DFT results

At the SevenNet-0 (machine-learned potential) level, a neutral Al-site vacancy (V(Al)) (next to 11 Al, 1 Cu, 1 Ir and 2 Pt) in IrPt2CuAl8 (No. 21) (36-atom supercell, referenced to the pure elements) shows a formation energy of 1.2 eV. At the PBEsol level, a neutral Al-site vacancy (V(Al)) (site 1 of 3) in Ba2Al4Si3Ge (No. 115) (30-atom supercell, referenced to the pure elements) shows a formation energy of 0.1 eV. At the r2SCAN level, the neutral Pt self-interstitial (Pt(i)) in Y4PtGa3 (No. 1) (32-atom supercell, referenced to the pure elements) shows a formation energy of 0.0 eV. At the PET-OMat-S (machine-learned potential) level, a neutral Ta-site vacancy (V(Ta)) in TaMo4Si3 (No. 15) (32-atom supercell, referenced to the pure elements) shows a formation energy of 1.6 eV. At the r²SCAN+SOC level, a neutral Ti vacancy in TiV2Ir (P42/mmc) (32-atom cell, from the pure elements) shows a formation energy of 2.3 eV. According to BLYP, neutral antisite Zn on the Cd sublattice (Zn(Cd)) (next to 1 S and 3 Te) in Cd3ZnSTe3 (No. 38) (32-atom supercell, referenced to the pure elements) (remark: doubtful: it includes the strain energy of another functional's geometry) has a formation energy of -0.2 eV. According to PBEsol, neutral C in an interstitial position (C(i)) in Mg3AgCu2 (No. 123) (24-atom supercell, referenced to the pure elements) has a formation energy of 1.8 eV. At the PET-OMat-S (machine-learned potential) level, a neutral Ta-site vacancy (V(Ta)) in Ta2PdSe6 (No. 12) (27-atom supercell, referenced to the pure elements) (remark: doubtful: it includes the strain energy of another functional's geometry) shows a formation energy of 4.8 eV. According to HSE06, neutral antisite Cd on the Te sublattice (Cd(Te)) (site 2 of 2) in Cd7Se5Te2 (No. 160) (42-atom supercell, referenced to the pure elements) (remark: doubtful: it includes the strain energy of another functional's geometry) has a formation energy of 3.1 eV. At the SevenNet-l3i5 (machine-learned potential) level, a neutral Sc-site vacancy (V(Sc)) in Sc2Pt8As (No. 123) (33-atom supercell, referenced to the pure elements) shows a formation energy of 4.8 eV. According to SCAN, a neutral Pd vacancy in Pd3TlH (Pm-3m) (40-atom cell, from the pure elements) (remark: doubtful: it includes the strain energy of another functional's geometry) has a formation energy of 0.8 eV. According to PBEsol, neutral antisite In on the Al sublattice (In(Al)) (site 3 of 3) in InAl5 (No. 123) (54-site supercell, μ_In at the In-rich limit) has a formation energy of 0.4 eV. At the vdW-DF2 level, a neutral Zn-site vacancy (V(Zn)) in Zn2CdTe3 (No. 36) (36-atom supercell, referenced to the pure elements) (remark: doubtful: it includes the strain energy of another functional's geometry) shows a formation energy of 1.5 eV. At the OFR2 level, neutral antisite Zr on the Mg sublattice (Zr(Mg)) in MgZr3N (No. 63) (30-atom supercell, referenced to the pure elements) (remark: doubtful: it includes the strain energy of another functional's geometry) shows a formation energy of 0.2 eV. According to PBEsol, a neutral B-site vacancy (V(B)) in ScHf2B6 (No. 162) (27-atom supercell, referenced to the pure elements) has a formation energy of 4.1 eV. According to PBEsol, a neutral Au-site vacancy (V(Au)) (site 3 of 5) in MgAu14Al (No. 123) (32-atom supercell, referenced to the pure elements) has a formation energy of 0.6 eV. According to r²SCAN+SOC, neutral C in an interstitial position (C(i)) in K3HfTa2O9 (No. 164) (45-atom supercell, referenced to the pure elements) (remark: doubtful: it includes the strain energy of another functional's geometry) has a formation energy of -0.6 eV. According to LDA, neutral H in an interstitial position (H(i)) in Ta3Mo2 (No. 139) (25-site supercell, μ_Mo at the Mo-rich limit) (remark: doubtful: it includes the strain energy of another functional's geometry) has a formation energy of -0.6 eV. According to r2SCAN, a neutral Zn-site vacancy (V(Zn)) (next to 2 Co) in ZrCoZn4 (No. 51) (24-atom supercell, referenced to the pure elements) has a formation energy of 1.3 eV. At the r²SCAN+SOC level, a neutral Mg-site vacancy (V(Mg)) (site 2 of 2) in MgCdZnSe3 (No. 156) (48-atom supercell, referenced to the pure elements) (remark: doubtful: it includes the strain energy of another functional's geometry) shows a formation energy of 5.2 eV. At the LDA level, a neutral C-site vacancy (V(C)) (site 2 of 2) in Ta5Nb3C2N2 (No. 156) (48-atom supercell, referenced to the pure elements) (remark: doubtful: it includes the strain energy of another functional's geometry) shows a formation energy of 3.0 eV. According to OFR2, neutral H in an interstitial position (H(i)) in MgAuIn (No. 189) (27-atom supercell, referenced to the pure elements) (remark: doubtful: it includes the strain energy of another functional's geometry) has a formation energy of 0.6 eV. According to MS-B86bl, neutral antisite Pd on the Ta sublattice (Pd(Ta)) in HfTaPd6 (No. 194) (48-atom supercell, referenced to the pure elements) (remark: doubtful: it includes the strain energy of another functional's geometry) has a formation energy of 0.5 eV. According to PBEsol, a neutral Y-site vacancy (V(Y)) in Y2CrAgC (No. 123) (30-atom supercell, referenced to the pure elements) has a formation energy of 4.2 eV.